DFT results

[HSE06 on r2SCAN geometries] amorphous InGaZnO₄, Zn atom (bonded to 4 O at 1.94 to 2.02 Å), no defects, quench #5 (remark: such values missed their lab check; a learned potential made the glass; the sign means little, as η is near 1): quadrupole coupling C_Q of ⁶⁷Zn = -19.0 MHz